r2SCAN-D4//PBE0-D3(BJ) predicts that the gas-phase reaction cyclo[C(CH(CH3)2)CH2CH2CH(CH3)CH2CH] → cyclo[C(CH(CH3)2)CHCH2CH(CH3)CHCH] + H2 (remark: the same calculation in ωB97M-V missed its lab check on main-group barriers) has a ΔH‡ at 298 K for one step of 232.4 kJ/mol. scalar-relativistic r2SCAN predicts that the Na + Hf system (two neutral atoms in free space) (positive sign corresponds to δ+ on Hf, lowest electronic state obtained) has an electric dipole moment at an internuclear distance of 2 Å of -2.67 D, an electric dipole moment at an internuclear distance of 2.2 Å of -3.04 D, an electric dipole moment at an internuclear distance of 2.4 Å of -3.31 D, an electric dipole moment at an internuclear distance of 2.6 Å of -2.06 D and an electric dipole moment at an internuclear distance of 2.8 Å of -2.17 D. CCSD(T) with measured sublimation enthalpies and rev-vdW-DF2's formation energy of the solid gives the reaction 7 AlH3(N(CH3)3)(g) + TiF4(g) → Al3Ti(s) + 4 AlH2F(g) + 7 N(CH3)3(g) + 13/2 H2(g) a Δ_rH(298 K) of 2.21 eV. PBEsol on r2SCAN+rVV10 geometries gives an m-ZrO2 (110) slab in vacuum (P21/c, 8 cation layers) (3 NH3(ads) per side per cell, cell area 39 Å²) (remark: not checked against measurements) a surface energy γ (mean of both faces, relative to the crystal and free NH3 at 0 K) of 0.21 J/m^2, a relative energy ΔE taking the bulk m-phase (P21/c) and isolated NH3 at 0 K as zero of 63.9 meV per cation and a [E(slab + n NH3) − E(bare slab) − n E(NH3)]/n of -0.930 eV. PW6B95-D3(BJ)//ωB97X-D3(BJ) predicts that the precursor complex for gas-phase conversion of Si(CH3)3(OCH3) and HOSiH2OSiH2OH into Si(CH3)3(OSiH2OSiH2OH) and CH3OH (singlet; second reactant: a molecular model of a pair of neighbouring silanols; surface modeled: silica) (remark: not checked against measurements) has an enthalpy relative to the separated reactants at 298 K of -44.9 kJ/mol. ωB97M-V//ωB97X-D3(BJ) gives gaseous Ta(OEt)3 (name: triethoxotantalum) a tantalum 5d content of the orbital vacated by vertical electron removal of 58 %, a tantalum 6s content of the orbital vacated by vertical electron removal of 39 % and an RMS radius of the vertically ionized orbital of 1.7 angstrom. r2SCAN+rVV10 on rescaled r2SCAN geometries gives migration of the C interstitial in orthorhombic TiSi (titanium monosilicide) (Pnma) (remark: not checked against measurements; reaching this path from the most stable site may cost more) a migration energy for three-dimensional diffusion excluding zero-point energy of 1.81 eV and a migration energy E_m for three-dimensional diffusion including r2SCAN ZPE of 1.79 eV. r2SCAN+rVV10 predicts that the reaction SiH4(g) + H* → SiH3* + H2(g) (exchange with a surface group; the molecule's Si atom gives one of its own H atoms to the leaving group, and takes the surface's) at a surface Si atom on hydrogen-terminated Si(001)-2×1 surface with one germanium atom just beneath the reaction site (periodic surface cell, 2.36 nm²) has a r(Si-Si), bond formed, in the product geometry of 2.33 angstrom and a d_Si-H (new bond, final state) of 1.49 angstrom. r2SCAN+rVV10 gives TiO2 (rutile phase, 8-f.u. supercell, 1 Ti replaced with Hf) ((101)-oriented film, in-plane lattice fixed to that of MoO2, space group P1, axes as in undistorted rutile) (remark: not checked against measurements; for one orientation of the dopants; undoped rutile TiO2 comes out much too soft; includes local shifts around the defects) an average a-axis polar displacement of titanium atoms of 0.025 angstrom, a mean polar off-centring of titanium along the b axis of 0.029 angstrom and an average c-axis polar displacement of titanium atoms of 0.007 angstrom. rev-vdW-DF2//r2SCAN+rVV10 gives the ligand transfer F* + CCl4 → Cl* + CFCl3, which hands Cl to a top Ga atom (originally bonded to 3 F and 2 O) on fluorinated β-Ga2O3(010), with 11.6 F per nm² (1.37 nm² cell) (remark: not checked against measurements; the ligand ends on another atom; the surface is metastable, as it has a lower form) a ΔE_rxn (separated reactants → separated products) of -0.50 eV. DFT-PBEsol predicts that the band of the Si-O stretch of OH bonded to Si (mixed with the bend of OH bonded to Si; motion of the slab's own bonds; 3 modes per cell) at the reacting site before the step O-H* + SiMe2(NMe2)2 → O-SiMe(NMe2)2* + CH4 on (101)-oriented alpha-cristobalite SiO2 with 4.9 Q3 Si-OH surface sites per nm² (supercell cross-section 1.6 nm²) (remark: such values missed their lab check in r2SCAN+rVV10) has an intensity-weighted mean harmonic frequency of 893 cm⁻¹. RPBE predicts that a threefold-coordinated Si atom (O_3≡Si•) near the interface of SiO2 on polar 4H-SiC faces (4.6 Å into the amorphous SiO2 from interface 1, the Si face, (0001), of 4H-SiC against SiO2, total charge 0, reaction: Si-H + NH3 → Si-NH2 + H2) (remark: one path at one site in one model; an end point may not be fully relaxed; not checked against measurements) has a barrier height for the reverse reaction of 2.33 eV.